Computed values

HSE06 on r2SCAN geometries gives a Zn atom (bonded to 4 O at 1.90 to 2.00 Å) in amorphous Ga-Zn oxide (Ga:Zn = 1:2) (defect-free, quenched sample 3) (remark: such values missed their lab check; a learned potential made the glass) a nuclear quadrupole coupling constant C_Q of ⁶⁷Zn of 18.6 MHz.
HSE06 on r2SCAN geometries predicts that a Zn atom (bonded to 3 O and 1 H; to 4 O without the defect; 1.67 Å from the defect) at interstitial H (charge -1; as H on metal; nearest metals Zn at 1.6 Å, Zn at 1.7 Å, Zn at 2.8 Å, Zn at 3.1 Å and Zn at 3.2 Å) in Ga-Zn-O in the amorphous phase (Ga:Zn at. ratio 1:5) (remark: such values missed their lab check; a learned potential made the glass; usually not the lowest form at this charge; includes a lasting rearrangement of the glass) has a nuclear quadrupole coupling constant C_Q of ⁶⁷Zn of 25.2 MHz.